Simulation summary

| Formula | Space group | System | Method | Remark | Result |
|---|---|---|---|---|---|
| zirconium trialuminide (Al3Zr) | I4/mmm | jump of one host Zr atom into a neighboring Zr vacancy, D0_23 (tI16) polymorph, migration path of 4.09 Å, initial-to-final site vector (0, 0, -0.24) in crystal coordinates | r2SCAN + a wind-force scattering model | this method missed its lab check; may depend on the cell's size; the crystal distorts easily, so it may depend on the cell; another atom leaves its site on the way; its sign is often wrong in transition metals | wind effective charge–resistivity product K for current along the hop direction (negative if the atom is pushed with the electrons) -311 μΩ·cm |
| R-type MoSe2/WSe2 heterobilayer (MoSe2 on top) with AbA BcB stacking | - | stacking labeled bottom to top, anions in uppercase, strained to a common lattice constant, applied out-of-plane field D/ε0, positive upward, fixed atomic positions | HSE06 on r2SCAN+rVV10 geometries | not checked against measurements | electronic contribution to the vertical polarizability per unit area over ε_0 (field derivative of the potential step) 11.02 angstrom |